First-principles data

Task: estimate the r²SCAN result for BaGeO3 (space group P-1).
Answer: K/G 2.53, longitudinal speed of sound 4.04 km/s, transverse sound velocity 2.06 km/s, average sound velocity 2.31 km/s, TD 261 K and amorphous limit of the lattice thermal conductivity 0.66 W/(m·K)

Q: What does r²SCAN give for the lithium nickel silicide LiNi2Si (space group Fm-3m, No. 225)?
A: The formation energy is -0.48 eV atom⁻¹.

Task: estimate the r²SCAN result for intermetallic ZrPd2Cd (space group Fm-3m, No. 225).
Answer: formation energy -0.62 eV atom⁻¹

Task: estimate the r²SCAN result for the holmium platinum arsenide HoPtAs (space group P6_3/mmc, No. 194).
Answer: CIELAB lightness L* 71, CIELAB red-green coordinate a* 2, color parameter b* 2 and CIELAB chroma 3

Q: What does HSE give for Te (space group R-3, No. 148)?
A: The calculated direct band gap is 1.02 eV, the calculated E_gap with SO coupling is 0.84 eV and the calculated minimum direct band gap with spin-orbit coupling is 0.89 eV.
Measurements on Te (P3121) find a band gap of 0.33 eV (298 K). Measurements on Te (trigonal) find a band gap of 0.33 eV (300 K, direct).

Task: estimate the r²SCAN result for PuAg3I2F6 (space group C2/m, No. 12).
Answer: Pu–F nearest-neighbor distance 2.08 Å, Ag–F nearest-neighbor distance 2.60 Å and Ag–I nearest-neighbor distance 2.71 Å

Q: What does r²SCAN+U give for V2CuBaNa2O8 (space group C2/c, No. 15)?
A: The μ_Cu is 0.72 μ_B.

Task: estimate the r²SCAN result for tavorite-type LiTiO5P.
Answer: P–O nearest-neighbor distance 1.53 Å, Ti–O nearest-neighbor distance 1.74 Å and Li–O nearest-neighbor distance 1.92 Å

Q: What does r²SCAN shifted to the HSE06 gap give for Ag2BaSiSeS3 (space group Cm, No. 8)?
A: The calculated onset–gap separation (E_onset − E_gap) is 1.22 eV, the threshold energy for direct absorption of 10 per micrometer is 3.52 eV, the direct contribution to the absorption coefficient at 589 nm is 0.00 per μm and the limiting efficiency of a 0.5-micrometre-thick solar cell based on the direct absorption spectrum is 2.6 %.

Task: estimate the r²SCAN result for BaMg5Si3 (space group Cmcm).
Answer: formation energy -0.27 eV atom⁻¹

Q: What does r²SCAN+rVV10 shifted to the HSE06 gap give for CsCrP2Se6S (space group C2)?
A: The calculated onset–gap separation (E_onset − E_gap) is 0.07 eV, the threshold energy for direct absorption of 10 per micrometer is 2.74 eV, the direct contribution to the absorption coefficient at 589 nm is 0.00 per μm and the limiting efficiency of a 0.5-micrometre-thick solar cell based on the direct absorption spectrum is 11.8 %.

Q: What does r²SCAN give for K2TiB2O6 (space group R-3m, No. 166)?
A: The formation energy relative to the convex hull is 3 meV atom⁻¹, the E_coh is 5.97 eV atom⁻¹ and the theoretical density is 3.11 g/cm³.

Task: estimate the r²SCAN+rVV10 result for C8H9NS (space group P21/c).
Answer: H–N nearest-neighbor distance 1.01 Å, C–H nearest-neighbor distance 1.08 Å, C–N nearest-neighbor distance 1.32 Å, nearest-neighbour spacing d(C–C) 1.39 Å and C–S nearest-neighbor distance 1.67 Å

Task: estimate the r²SCAN result for HgTeF6 (space group P-31c, No. 163).
Answer: conduction-band effective mass 0.72 m_0

Q: What does r²SCAN give for YNbRu2 (space group P4/mmm)?
A: The free-carrier plasma frequency is 3.47 eV, the square root of the mean-square Fermi velocity is 4.25 ×10⁵ m/s, the product of electrical resistivity ρ and carrier mean free path λ is 20.3 ×10⁻¹⁶ Ω m², the minimum unscreened plasma frequency is 3.18 eV, the ħω_p (max) is 3.61 eV and the ρλ product along the best axis is 19.0 ×10⁻¹⁶ Ω m².

Task: estimate the r²SCAN result for the titanium niobium carbide Ti3NbC (space group C2/m, No. 12).
Answer: volume-normalized absorption cross section of a small nanosphere in water (400–700 nm) 14 μm²/μm³ and volume-normalized absorption cross section of a small nanosphere in water (700–1350 nm) 4.7 μm²/μm³